formula, symmetry, method, result
LuNiCd₅, #63, r²SCAN, E_form -0.17 eV atom⁻¹
Ra₂IBrF₂, #129, r²SCAN, density 6.52 g/cm3; energy above the convex hull of competing phases 2 meV/atom; cohesive energy per atom 4.46 eV atom⁻¹